First-principles data

M06-SX predicts that orthorhombic InTaO4 (indium tantalate) [Cmcm, orthorhombic] (under biaxial strain of -1.6% in the (001) plane) has a theoretical smallest direct gap of 5.505 eV.
r2SCAN predicts that cubic Cu4ZrMg [F-43m, cubic] has a theoretical bandgap energy of 0.00 eV.
SevenNet-l3i5 (machine-learned potential) predicts that tetragonal Ru2Fe2Ti2ZrHf [P-4m2, tetragonal] (remark: without LO-TO splitting) has an ω_max(Γ) of 265 1/cm.
r2SCAN gives monoclinic Ni3Ru3Ge2Si2 [Cm, monoclinic] (under biaxial strain of -1% in the (010) plane) a volume of 13.6 A^3/atom.